rhombohedral scandium gallium aluminum nitride (Sc3Ga2Al2N7) (R3m), uniaxially strained by +2.4% along [11-20], zero transverse strain
functional: HSE06
calculated band gap: 1.77 eV

rhombohedral lithium lanthanum iron oxide (LiLa2FeO6) (R-3), -2% biaxial strain parallel to (11-20)
functional: r2SCAN
remark: not the ground state
volume: 10.9 Å³/atom